* Si(110) surface with all other sites capped by H, band of the Si-H stretch of SiH3 bonded to Si (one mode per cell) at the reacting site before the step SiH3* → SiH* + H2(g) (at two bonded surface atoms (Si-SiH3 and Si-H)), 1.3 nm² cell: rev-vdW-DF2 harmonic normal-mode frequency 2175 cm-1
* α-aluminum oxide, C_Al center, charge +3, C1 but nearly C3 symmetry, local vibrational mode: the 2nd highest of 3: HSE06 at r2SCAN's lattice (remark: its lab check passed, but had no case like this) mode frequency (harmonic) 1428 cm-1
* hydroxylated (0001) face of wurtzite-phase ZnO with bridging OH at an areal density of 5.6 nm⁻², band of the Zn-O stretch of O bonded to Mo and Zn (mixed with the skeletal bend at Mo bonded to Cl and four O; one mode per cell) at the reacting site after the step O-H* + MoO2Cl2 → O-MoO2Cl* + HCl, 1.1 nm² cell: DFT (PBEsol) (remark: such values missed their lab check in r2SCAN+rVV10; the slab has an unscreened polarization field; the product may have lower forms) harmonic normal-mode frequency 424 cm-1
* α-cristobalite SiO₂(101) surface with 4.9 single silanol groups per nm², band of the bend of OH bonded to Si (the 3rd highest in wavenumber of 3 such; 3 modes per cell) at the reacting site after the step O-H* + Si(nPr)(OMe)3 → O-Si(nPr)(OMe)2* + MeOH, 1.6 nm² cell: DFT (PBEsol) (remark: such values missed their lab check in r2SCAN+rVV10; the product may have lower forms) intensity-weighted band centre (harmonic) 924 cm-1
* wurtzite AlN [P63mc], interstitial N, charge +1, Cs symmetry, local vibrational mode: the only one, mainly a stretch of N-N: DFT (r2SCAN) mode frequency (harmonic) 1499 cm-1, ν̃_harm (¹⁴N → ¹⁵N at the defect's N) 1473 cm-1, harmonic vibrational wavenumber after ¹⁴N → ¹⁵N isotopic substitution of one N atom 1.27 Å from the defect's N 1475 cm-1
* H–Ge(100)(2×1) with one Ge–H bond per dimer atom, band of the rock of CH2 bonded to C and N (mixed with the rock of CH3 bonded to C; the lower in wavenumber of 2 such; 2 modes per cell) at the reacting site after the step Ge-H* + Hf(NEtMe)4 → Ge-Hf(NEtMe)3* + HNEtMe, 1.3 nm² cell: r2SCAN+rVV10 (remark: the product may have lower forms) intensity-weighted band centre (harmonic) 807 cm-1, harmonic wavenumber after deuteration (H → D) 593 cm-1
* 4H-SiC(0001), with one H on each top Si atom, band of the Si-H stretch of SiH bonded to three C (the higher in wavenumber of 2 such; 2 modes per cell) at the reacting site after the step Si-H* + HfCl4 → Si-HfCl3* + HCl, 1.0 nm² cell: rev-vdW-DF2 (remark: the product may have lower forms) intensity-weighted band centre (harmonic) 2172 cm-1
* gaseous NFCl⁻, triplet, in loosely held pieces, anion of: chlorofluoronitrogen: ωB97X-D3(BJ) (remark: a ground state's spin is unsure) harmonic frequency 1 of 3 (lowest to highest) 75 cm-1, harmonic frequency 2 of 3 (lowest to highest) 95 cm-1, harmonic frequency 3 of 3 (lowest to highest) 1144 cm-1
* HfZrO4 [Pc], interstitial H next to interstitial O, polar orthorhombic phase, Hf and Zr in alternate (001) planes, charge -3, C1 symmetry, local vibrational mode: the 2nd highest of 4: PBEsol at r2SCAN's lattice ω_harm (96-site cell, 1 k-point) 1199 cm-1
* 2H-MoS2 [P63/mmc], N on S's site next to Ta on Mo's site, 2H polytype, at the measured lattice, charge 0, Cs symmetry, local vibrational mode: the 2nd highest of 4: DFT (r2SCAN) mode frequency (harmonic) 607 cm-1, ν̃_harm (¹⁴N → ¹⁵N at the defect's N) 589 cm-1
* gaseous ScCl3⁻, doublet, anion of: scandium trichloride: ωB97X-D3(BJ) harmonic frequency 1 of 6 (lowest to highest) 78 cm-1, harmonic frequency 2 of 6 (lowest to highest) 81 cm-1, harmonic frequency 3 of 6 (lowest to highest) 85 cm-1, harmonic frequency 4 of 6 (lowest to highest) 273 cm-1, harmonic frequency 5 of 6 (lowest to highest) 384 cm-1, harmonic frequency 6 of 6 (lowest to highest) 384 cm-1
* gaseous COCl2, name: carbonyl chloride: ωB97X-D3(BJ) harmonic frequency 1 of 6 (lowest to highest) 308 cm-1, harmonic frequency 2 of 6 (lowest to highest) 456 cm-1, harmonic frequency 3 of 6 (lowest to highest) 597 cm-1, harmonic frequency 4 of 6 (lowest to highest) 605 cm-1, harmonic frequency 5 of 6 (lowest to highest) 890 cm-1, harmonic frequency 6 of 6 (lowest to highest) 1901 cm-1
* zincblende gallium(III) arsenide, P_Ga center, charge +1, Td symmetry, local vibrational mode: the only one, 3-fold degenerate: PBEsol at r2SCAN's lattice (remark: the cell may be too small; may lie within the host's longitudinal optical band) ω_harm (64-site cell, 1 k-point) 313 cm-1
* hydroxylated monoclinic HfO2(001), with 7.6 bridging OH per nm², loss peak (mostly the O-H stretch of hydrogen-bonded OH bonded to two Hf) in the infrared difference spectrum (after less before, reacting groups only, field normal to the surface, 20 cm-1 line width) of the step O-H* + SiMe3(NMe2) → O-SiMe3* + HNMe2, 1.1 nm² cell: r2SCAN+rVV10 (remark: such values missed their lab check in r2SCAN+rVV10; the product may have lower forms) harmonic normal-mode frequency 3442 cm-1
* gaseous TeH(SH)⁻, doublet, anion of: hydrido(sulfanyl)tellurium: ωB97X-D3(BJ) harmonic frequency 1 of 6 (lowest to highest) 177 cm-1, harmonic frequency 2 of 6 (lowest to highest) 193 cm-1, harmonic frequency 3 of 6 (lowest to highest) 333 cm-1, harmonic frequency 4 of 6 (lowest to highest) 426 cm-1, harmonic frequency 5 of 6 (lowest to highest) 2174 cm-1, harmonic frequency 6 of 6 (lowest to highest) 2752 cm-1
* beta-silicon nitride, Oᵢ-C_Si complex, charge -2, C1 symmetry, local vibrational mode: the highest of 2 found about its light atoms, shared by the defect's O and C: DFT (r2SCAN) (remark: further local modes may be missing) mode frequency (harmonic) 1648 cm-1, ω_harm (¹²C → ¹³C at the defect's C) 1609 cm-1, ¹⁸O-labelled mode wavenumber in the harmonic approximation (label replacing the ¹⁶O of the defect) 1614 cm-1
* IGZO [P2/m], Vac_Zn-Si_Ga complex, Ga and Zn ordered in rows, charge -1, C1 symmetry, local vibrational mode: the 2nd highest of 4, mainly a stretch of O-Si: RPBE at r2SCAN's lattice (remark: its lab check passed, but had no case like this) mode frequency (harmonic) 849 cm-1
* β-gallium(III) oxide [C2/m], Sn_Ga-C_O complex, charge +1, at a 3-fold site of O and a 6-fold site of Ga, Cs symmetry, local vibrational mode: the only one, mainly a stretch of Sn-C: RPBE at r2SCAN's lattice (remark: its lab check passed, but had no case like this; may lie within the host's longitudinal optical band) mode frequency (harmonic) 828 cm-1
* gaseous ICl2⁺, singlet, cation of: iodine dichloride: ωB97X-D3(BJ) harmonic frequency 1 of 3 (lowest to highest) 145 cm-1, harmonic frequency 2 of 3 (lowest to highest) 435 cm-1, harmonic frequency 3 of 3 (lowest to highest) 440 cm-1
* 2H-tungsten diselenide, Vac_Se-P_Se complex, 2H polytype, at the measured lattice, charge 0, C3v symmetry, local vibrational mode: the 2nd highest of 2, 2-fold degenerate: DFT (r2SCAN) mode frequency (harmonic) 387 cm-1, wavenumber ν̃ in the harmonic approximation from the smaller displacement set of the XC functional comparison 389 cm-1
* zincblende indium(III) phosphide, Hᵢ-Be_In complex, charge 0, C3v symmetry, local vibrational mode: the 2nd highest of 7 found about its light atoms, 2-fold degenerate: PBEsol at r2SCAN's lattice (remark: further local modes may be missing) ω_harm (64-site cell, 1 k-point) 563 cm-1
* fluorinated rutile TiO2(110), with 5.2 terminal F and 5.2 bridging F per nm², band of the Ti-F stretch of F bonded to Ti (mixed with the motion of the slab's own bonds; one mode per cell), 1.1 nm² cell: r2SCAN+rVV10 (remark: such values missed their lab check in r2SCAN+rVV10; one of several forms of this termination) harmonic normal-mode frequency 771 cm-1
* gaseous N2F2⁺, doublet, cation of: difluorodiazene: ωB97X-D3(BJ) harmonic frequency 1 of 6 (lowest to highest) 306 cm-1, harmonic frequency 2 of 6 (lowest to highest) 350 cm-1, harmonic frequency 3 of 6 (lowest to highest) 648 cm-1, harmonic frequency 4 of 6 (lowest to highest) 1217 cm-1, harmonic frequency 5 of 6 (lowest to highest) 1272 cm-1, harmonic frequency 6 of 6 (lowest to highest) 1657 cm-1
* gaseous Nb(OH), name: hydroxoniobium: ωB97X-D3(BJ) harmonic frequency 1 of 3 (lowest to highest) 572 cm-1, harmonic frequency 2 of 3 (lowest to highest) 678 cm-1, harmonic frequency 3 of 3 (lowest to highest) 3854 cm-1
* CuAu-I ordered InGaAs₂ [P4̄m2], Hᵢ-Vac_As complex, In and Ga in alternate (001) planes (the real alloy is mostly random), charge 0, Cs symmetry, local vibrational mode: the highest of 3, mainly a stretch of Ga-H: RPBE at r2SCAN's lattice (remark: the structure may be metastable in r2SCAN) ω_harm (64-site cell, 1 k-point) 1752 cm-1
* gaseous ScOF, name: fluorooxoscandium: ωB97X-D3(BJ) harmonic frequency 1 of 3 (lowest to highest) 187 cm-1, harmonic frequency 2 of 3 (lowest to highest) 622 cm-1, harmonic frequency 3 of 3 (lowest to highest) 1003 cm-1
* boron nitride [F4̄3m], Hᵢ center, charge +1, Cs symmetry, local vibrational mode: the highest of 2, mainly a stretch of N-H: HSE06 at r2SCAN's lattice (remark: rough, as the stretch pulls hard on its neighbours) mode frequency (harmonic) 3542 cm-1
* gaseous SbHCl2⁻, doublet, anion of: dichlorohydridoantimony: ωB97X-D3(BJ) harmonic frequency 1 of 6 (lowest to highest) 63 cm-1, harmonic frequency 2 of 6 (lowest to highest) 102 cm-1, harmonic frequency 3 of 6 (lowest to highest) 208 cm-1, harmonic frequency 4 of 6 (lowest to highest) 240 cm-1, harmonic frequency 5 of 6 (lowest to highest) 758 cm-1, harmonic frequency 6 of 6 (lowest to highest) 2003 cm-1
* diamond(111), with one H on each top C atom, band of the C-H stretch of CH bonded to three C (3 modes per cell) at the reacting site after the step C-H* + SiMe3(NMe2) → C-SiMe3* + HNMe2, 0.9 nm² cell: r2SCAN+rVV10 (remark: the product may have lower forms) intensity-weighted band centre (harmonic) 3131 cm-1, anharmonicity-corrected wavenumber (Morse model) 3012 cm-1, harmonic wavenumber after deuteration (H → D) 2297 cm-1
* hydroxylated MgO(111), with 13.1 bridging OH per nm², band of the bend of OH bonded to three Mg and Mo (the higher in wavenumber of 2 such; one mode per cell) at the reacting site after the step O-H* + MoO2Cl2 → O-MoO2Cl* + HCl, 0.9 nm² cell: rev-vdW-DF2 (remark: such values missed their lab check in r2SCAN+rVV10; the product may have lower forms) harmonic normal-mode frequency 830 cm-1